DFT results

Crystal & Symmetry & Method & avg. distance from Ti to its 5 NNs [angstrom] \\
\hline
TiSiN$_2$O & Cc & DFT-PBE & 2.140 \\